First-principles data

[optB88-vdW] monoclinic PdPt₇Ge₂ (No. 8): calculated VBM–CBM gap = 0.0 eV
[HSE06 hybrid DFT] trigonal Ba₂TiMnSe₆ (No. 164), biaxially strained by +2.25% in the (0001) plane (remark: not the ground state): net spin moment = 0.3 μB/atom